Simulation summary

Compound  Symmetry  Case  Method  Calculated band gap [eV]
Hf2Zr2C3N  R-3m, No. 166  +1.6% biaxial strain in the (10-10) plane, other dimensions held  WC  0.00